We ran r2SCAN on V_O + F near the interface of m-HfO<sub>2</sub>(001) on amorphous SiO<sub>2</sub> (in the amorphous SiO<sub>2</sub>, 0.6 Å away from interface 1) (remark: one site in one model; includes a wider rearrangement of the stack; its depth differs with its charge; not checked against measurements) and found that its binding energy (positive if bound) relative to interstitial F 4.7 Å into the amorphous SiO2 (Fermi level at the CBM of monoclinic HfO2) is 0.67 eV.